compound	symmetry	case	method	remark	result
reaction Ru(CH2CHCHCH2)(PhEt)* → Ru(PhEt)* + CH2CHCHCH2* on Ru(0001) precovered with 10.1 H per nm²	-	1.59 nm² cell, PhEt: ethylbenzene	RPBE//rev-vdW-DF2	an adsorbate's ring lies on the surface, and has nearly left its metal; the barrier may be far too high, as the path may not begin at the reactant's lowest pose; the search may have missed a lower arrangement of the layer; the saddle is mainly another motion than the bond's breaking	intrinsic activation energy of the surface step, from the adsorbed reactant 1.58 eV
gaseous V(NtBu)Cl3⁺	-	doublet, cation of: (tert-butylimido)trichlorovanadium	ωB97X-D3(BJ)	the ion is at best metastable	Hirshfeld charge q(V) 0.44 e; NtBu Hirshfeld charge 0.44 e; min. signed Hirshfeld charge on one Cl atom 0.01 e; most positive Hirshfeld charge on a single Cl atom 0.07 e; V Hirshfeld spin population -0.03; spin population on the N-t-Bu fragment from Hirshfeld analysis 0.84
amorphous SiO2 surface with OSiMe3 and OH coverages of 2.1 and 2.1 nm⁻², respectively	-	etch step (*O)3Si(OSi(CH3)3) + HF(g) + NH3(g) → (*O)2SiF(OSi(CH3)3) + *OH + NH3(g) (HF breaking the Si-O back bond, with NH3 as the proton's relay), at the Si that starts bonded to O at 1.59, O at 1.61, O at 1.65 and O at 1.65 Å, whose 1.61 Å bond breaks, 1.45 nm² cell	r2SCAN+rVV10	one patch of a glass that a learned potential made; one site of one small amorphous model	pre-reaction highest occupied energy level of the slab with respect to vacuum -7.00 eV; slab LUMO energy vs. vacuum before the reaction step -1.40 eV; E_HOMO − E_vac of the slab (after the step, any gaseous product desorbed) -7.06 eV; slab LUMO energy vs. vacuum after reaction, with any gas-phase product removed -1.31 eV
gaseous SnCl2	-	name: tin dichloride	binary-encounter-Bethe (BEB) theory on G0W0 levels//ωB97X-D3(BJ)	not checked against measurements	incident electron energy at maximum ionization cross section 61 eV
BP (F-43m) with Ge on 1.56% of the P sites (6.7×10²⁰ cm⁻³)	-	periodic array of neutral dopants, at the undoped r2SCAN lattice, no spin-orbit coupling	HSE06 on r2SCAN geometries	not checked against measurements	p/NA 1; calculated Eg (undoped host) 1.964 eV
gas-phase dissociative ionization e⁻ + AlCl2(iPr-amd) → AlCl2⁺ + iPr-amd + 2 e⁻	-	iPr-amd: N,N'-diisopropylacetamidinato	B2GP-PLYP-D3(BJ)//ωB97X-D3(BJ)	not checked against measurements	thermochemical onset at 0 K 13.40 eV
TaN(0001) (θ phase), NH-terminated with every next-layer N site filled by NH	-	reaction N-H* + Ta(NtBu)(NEtMe)3 → N-Ta(NtBu)(NEtMe)2* + HNEtMe (first ligand exchange), 0.89 nm² cell	rev-vdW-DF2//r2SCAN+rVV10	r2SCAN+rVV10 missed its lab check on barriers; a higher saddle may lie on the way; crowded by its periodic images; its electronic state is in doubt	activation barrier relative to the adsorbed state 1.31 eV; apparent barrier referenced to separated reactants 0.20 eV; reverse reaction barrier relative to the adsorbed product state 0.21 eV
In-Ga-Zn oxide (amorphous, 1:4:1 metal atomic ratio)	-	Ga atom (bonded to 5 O; to 4 O without the defect; 4.00 Å from the defect) at interstitial H (charge -1; as H on metal; nearest metals Zn at 1.7 Å, Zn at 1.7 Å, Ga at 2.6 Å, Ga at 3.1 Å and In at 3.3 Å)	LAK on r2SCAN geometries	such values missed their lab check; a learned potential made the glass; usually not the lowest form at this charge	⁷¹Ga quadrupolar coupling constant C_Q -12.9 MHz
(111) surface of germanium with every outermost atom terminated by a single hydrogen atom	-	etch step (*Ge)3GeH + Br2(g) → (*Ge)3GeBr + HBr(g) (Br2 replacing H), 1.25 nm² cell	rev-vdW-DF2//r2SCAN+rVV10	not checked against measurements	ΔE_rxn with reactants and products at infinite separation -1.85 eV
amorphous In-Ga oxide (In:Ga = 1:5)	-	O atom (bonded to 2 In and 1 Ga at 1.80 to 2.15 Å), defect-free, quenched sample 3	HSE06 on r2SCAN geometries	such values missed their lab check; a learned potential made the glass	C_Q (e²qQ/h) of ¹⁷O 5.31 MHz
CH3I on ZrSi2(021) (axes c < a < b), Si termination	-	-	RPBE//rev-vdW-DF2	the same calculation in rev-vdW-DF2 missed its lab check	surface binding energy of the adsorbate, Eb (negative if bound) -0.11 eV; formation energy E_f with respect to gaseous CH4, HI and H2 0.62 eV
h-BN	P63/mmc, no. 194	complex of a boron vacancy defect and a substitutional silicon impurity at the boron site, at the measured lattice, charge -1, spin 1/2, about C1 symmetry, nucleus: Si with 4 N at 1.64 to 1.92 Å, part of the defect, 4.01 Å from the atom with the most spin	HSE06	the isotropic part lacks core polarization	weakest principal silicon-29 hyperfine coupling 0.17 MHz; ²⁹Si hyperfine parameter A2 (principal values ordered by magnitude) 0.24 MHz; ²⁹Si A-tensor eigenvalue of greatest magnitude 1.15 MHz
lone Ni adatom on an octahedrally coordinated (1T) HfSe2 monolayer	-	-	transition-state theory on r2SCAN+rVV10	this method missed its lab check on barriers	adatom hop rate per path along the easy diffusion direction at 25 °C 0.00017 s⁻¹; adatom hop rate per path along the easy diffusion direction at 100 °C 0.33 s⁻¹; adatom hop rate per path along the easy diffusion direction at 250 °C 1800 s⁻¹; adatom hop rate per path along the easy diffusion direction at 400 °C 210000 s⁻¹
reaction Ru(acac)2(CO)2* → Ru(acac)2(CO)* + CO* on Al-terminated RuAl(100) precovered with 4.3 C2H5 per nm²	-	1.61 nm² cell, acac: acetylacetonate	rev-vdW-DF2	-	TS Ru···C distance (bond cleavage) 2.53 Å; magnitude of the imaginary frequency at the transition state in the rigid-slab approximation 172 cm⁻¹; net Bader charge on the adsorbate in the activated complex -3.26 e; zero-point energy correction to the forward activation energy -0.07 eV
aqueous cleavage of the Si-O bond of SiF-O at a bridgehead of the cage Si(OSiH2O)3SiH (a cluster model of SiO2) by H3PO4	-	3 further explicit waters, etchant at 1 mol/L, associative path	ωB97M-V/C-PCM//B3LYP-D4	this method missed its lab check	Gibbs free energy barrier at 25 °C (largest rise from the reactants or any preceding minimum) 68.1 kJ/mol; log10(k_Eyring/s⁻¹) per bond at 25 °C with 1 mol/L etchant 0.9
reaction Ir(Me-amd)(CO)2* → Ir(CO)2* + Me-amd* on Ir(111) precovered with 5.6 CO per nm²	-	1.61 nm² cell, Me-amd: N,N'-dimethylacetamidinate	harmonic transition-state theory on optB88-vdW//rev-vdW-DF2	the same calculation in rev-vdW-DF2 missed its lab check on clean surfaces' barriers; a lower path may have been missed; DFT didn't follow the whole path; may be too fast, as any rise to the separated fragments isn't counted	log10 of the forward rate coefficient in s⁻¹ at 200 °C 3.1; log10 of the forward rate coefficient in s⁻¹ at 300 °C 4.7; log10 of the forward rate coefficient in s⁻¹ at 400 °C 5.7; log10 of the reactive uptake coefficient at 300 °C, excluding site blocking by the layer 0.0
wurtzite AlN	P63mc	Ir on Al's site, net spin 0 μB at charge +2 and 1 μB at charge +1	HSE06	-	offset ΔQ of the potential energy curve minima for charge states +2 and +1 1.39 amu^½ Å; maximum atomic displacement between charge states +2 and +1 0.13 Å
Cu2O	Pn-3m	Zn on Cu's site next to a vacancy of Cu, charge 0, atom: Cu with 2 O at 1.85 to 1.86 Å, 2.7 Å from the defect	HSE06 ΔSCF on r2SCAN geometries	such values missed their lab check, which had only other elements	change in copper 2p binding energy from its perfect-crystal value 0.16 eV
rhombohedral perovskite LaAlO3	-	substitutional calcium impurity at the lanthanum site, in its lowest form at each charge	HSEsol	rough, as the host's stress is far from linear; not checked against measurements	P_min (q = -1, EF at VBM), lowest principal value of the elastic dipole tensor Pij (P > 0 for expansion) -2.6 eV; middle principal elastic dipole moment at charge -1, Fermi level at VBM (sign convention: positive expands the crystal) -2.6 eV; largest principal value of the elastic dipole tensor in charge state -1 with the Fermi level at the VBM (positive for lattice expansion) -2.0 eV
reaction CoCp2* → Co(Cp)* + (Cp)* on Co/Si-terminated CoSi(100) precovered with 20.5 Co per nm²	-	1.56 nm² cell	RPBE//rev-vdW-DF2	may include the slab's own magnetism; it may split as it lands; the path may rise further; only an estimate, as no saddle converged	intrinsic activation energy of the surface step, from the adsorbed reactant 1.65 eV
Cl* on Si-terminated NiSi2(111) pre-covered with 5.2 Cl nm⁻²	-	1.15 nm² cell	rev-vdW-DF2	-	smallest bond length between Cl of the adsorbate and Si of the surface 2.08 Å
amorphous In-Ga-Zn oxide (In:Ga:Zn = 10:1:1)	-	In atom (bonded to 6 O; 3.91 Å from the defect) at an O vacancy with one H 3.1 Å away (charge -1; as H on metal; the missing O was bonded to 4 In; the metals nearest to the vacant site are In at 1.7 Å, In at 1.9 Å, In at 2.2 Å, In at 3.1 Å and In at 3.7 Å)	LAK on r2SCAN geometries	such values missed their lab check, which had only other elements; a learned potential made the glass; it may ionize in a larger cell; metals trap two of the electrons, and in HSE06 such forms are almost never as stable as charge +1	quadrupole coupling constant C_Q of ¹¹⁵In 172 MHz
a-In-Zn-O (cation ratio In:Zn = 1:5)	-	O atom (bonded to 4 Zn at 1.99 to 2.20 Å), defect-free, quenched sample 5	r²SCAN	such values missed their lab check; a learned potential made the glass	C_Q (e²qQ/h) of ¹⁷O 2.63 MHz; electric-field-gradient (EFG) asymmetry η 0.26
F-43m GaP containing 3.9×10²⁰ cm⁻³ of S_P defects (1.56% of P sites)	-	periodic array of neutral dopants, at the undoped r2SCAN lattice, no spin-orbit coupling	LAK on r2SCAN geometries	the same calculation in HSE06 missed its lab check	calculated electron-induced band gap change in the pristine host (jellium model, equal carrier density) 0.001 eV
Na/Nb co-doped CaTiO3 perovskite (2 Na replacing Ca and 2 Nb replacing Ti per 8 f.u.)	-	one quasi-random cell, stress-free, space group P1, pseudocubic axes a ≤ b ≤ c	LDA	not checked against measurements; the perovskite cell's tilts and polarity may come from its cation order	average bond angle at the anions bridging octahedra 153.0 degrees; maximum deviation of the cell angles from 90° 1.2 degrees
zinc-blende ZnS	F-43m	vacancy of S next to a vacancy of S, charge 0, atom: S with 4 Zn at 2.27 to 2.37 Å, 3.8 Å from the defect	HSE06 ΔSCF on r2SCAN geometries	such values missed their lab check, which had only other elements	change in sulfur 2p binding energy from its perfect-crystal value 0.22 eV
ferroelectric orthorhombic HfO2	-	complex of a substitutional fluorine impurity at the oxygen site and a substitutional carbon impurity at the oxygen site, charge +1, at a 3-fold site of O, C1 symmetry	r²SCAN	the structure may be metastable in r2SCAN	C–O bond length at the defect (96-site supercell, single k-point) 1.626 Å; F–Hf separation averaged over 2 neighbours of the defect's fluorine atom (96-site supercell, single-k-point sampling) 2.174 Å; total spin moment m_spin 0 Bohr magnetons
amorphous In-Ga-Zn oxide (In:Ga:Zn = 2:1:3)	-	O atom (bonded to 2 Ga and 1 Zn; 3.15 Å from the defect) at an O vacancy holding one H (charge -1; as H on metal; the missing O was bonded to 3 In; nearest metals In at 2.1 Å, In at 2.6 Å, In at 2.6 Å, Ga at 2.6 Å and Ga at 3.1 Å)	LAK on r2SCAN geometries	such values missed their lab check; a learned potential made the glass; the structure isn't a minimum in HSE06; it may ionize in a larger cell; metals trap two of the electrons, and in HSE06 such forms are almost never as stable as charge +1	C_Q (e²qQ/h) of ¹⁷O 4.38 MHz
wet-etch step in which aqueous OH⁻ breaks the Ge-O bond of the SiGe oxide model Ge(OH)2F-OSiH3	-	3 further explicit waters, etchant at 1 mol/L, associative path	r2SCAN-D4/SMD//B3LYP-D4	this method missed its lab check	relative free energy ΔG of the adduct IM1 at 25 °C (separated reactants taken as zero) -15.7 kJ/mol; Gibbs free energy of the second transition state (H transfer) relative to the separated reactants at 25 °C -12.5 kJ/mol; ΔG of the second intermediate vs. separated reactants (adduct, 25 °C) -13.0 kJ/mol; ΔG(INT3, adduct) vs. separated reactants at 25 °C -67.1 kJ/mol; TS4 Gibbs energy ΔG referenced to the separate reactants at 25 °C (Ge–O bond rupture) -21.8 kJ/mol
tetragonal P42/nmc ZrO2 with La substituting 6.25% of the cation sites and F substituting 3.12% of the anion sites	-	stress-free, one quasi-random Zr30La2O62F2 cell	HSE06 on r2SCAN+rVV10 geometries	not checked against measurements	shift of the highest occupied level from its position in the polar Pca2_1 phase, using anion alignment -0.12 eV; E_CBM − E_CBM(polar Pca21 phase), aligned at the anions 0.04 eV
BBr3 + H2O2 → BBr2OOH + HBr (gas-phase protonolysis)	-	-	ωB97M-V//ωB97X-D3(BJ)	-	ΔrH(298 K) -62.8 kJ/mol; Gibbs free energy change for the reaction at 100 °C and 1 bar -60.4 kJ/mol; Gibbs free energy change for the reaction at 200 °C and 1 bar -60.0 kJ/mol; Gibbs free energy change for the reaction at 300 °C and 1 bar -59.7 kJ/mol; Gibbs free energy change for the reaction at 400 °C and 1 bar -59.4 kJ/mol
amorphous In-Zn oxide (In:Zn = 1:3)	-	O atom (bonded to 1 In and 3 Zn; 3.84 Å from the defect) at interstitial H (charge +1; as a hydroxyl; nearest metals Zn at 2.4 Å, Zn at 2.4 Å, Zn at 2.6 Å, In at 2.6 Å and In at 2.9 Å)	r²SCAN	not checked against measurements; a learned potential made the glass; without the cell's charged background, about 0.2 eV higher per unit of positive charge; with the core hole its sign may differ	O 1s binding energy shift in the initial-state approximation, relative to the O mean in the pristine film 0.41 eV; initial-state O 1s core-level binding energy shift relative to the same atom in the defect-free structure -0.03 eV